formula, case, method, remark, result
"ZrO2:Mg (Pca2₁, 3.12% cation-site substitution, 1.56% of O sites vacant for charge balance)", "(001) film at -1% biaxial strain, one quasi-random Zr31MgO63 cell, single domain, axis 1 the long one and 3 along the polarization as counted from fluorite", r2SCAN, not checked against measurements, piezoelectric tensor element e33 -0.94 C/m²; piezoelectric tensor element e31 -1.20 C/m²; piezoelectric tensor element e32 -1.79 C/m²; piezoelectric tensor element e15 -0.17 C/m²; piezoelectric tensor element e24 0.78 C/m²
amorphous InGaZnO4 of low density (5.53 g/cm³), "O atom (bonded to 2 In and 2 Ga; 3.20 Å from the defect) at an O vacancy holding two H (charge +2; as one H on metal and a hydroxyl; the missing O was bonded to 2 In and 1 Zn; nearest metals In at 2.1 Å, In at 2.1 Å, Zn at 2.6 Å, Zn at 3.6 Å and Zn at 3.6 Å)", r2SCAN, such values missed their lab check; a learned potential made the glass, C_Q(¹⁷O) 1.54 MHz; quadrupolar asymmetry 0.48